DFT results

Within rev-vdW-DF2//r2SCAN+rVV10, the reaction H2 → H* + H* (on the surface's metal atoms) on Ru(0001), with a quarter layer of O in hcp hollows (2×2) (1.01 nm² cell) (remark: not checked against measurements) is found to have a reaction energy (from the separated reactants to the adsorbed products, with the surface annealed) of -0.68 eV.

the reaction MoOCl3* + Al* → MoOCl2* + AlCl* on the Mo(110) surface was studied in rev-vdW-DF2 (remark: this method puts whole depositions too far uphill), where its reaction energy (each species adsorbed separately) equals -0.01 eV.

The reaction O-H* + Al(iBu)3 → O-Al(iBu)2* + isobutane (Al(iBu)3 = triisobutylaluminium) on amorphous SiO2 film surface with an areal OH density of 4.1/nm² (1.45 nm² cell) was studied in rev-vdW-DF2//r2SCAN+rVV10 (remark: not checked against measurements; one patch of a glass that a learned potential made; the reference surface relaxed to a lower form; the slab has a lower form), where its reaction energy (from the separated reactants to the adsorbed products) equals -2.83 eV, its reaction energy (from the separated reactants to the separated products) equals -2.52 eV, its reaction energy (from the separated reactants to the separated products, with the surface annealed) equals -2.63 eV and its desorption energy of the gaseous product equals 0.31 eV.

Within optB88-vdW//rev-vdW-DF2, the surface reaction W(C2H5)Cl4_ads → WCl4_ads + C2H5_ads over W(110) (remark: this method puts whole depositions too far uphill) is found to have a reaction energy (each species adsorbed separately) of -0.50 eV.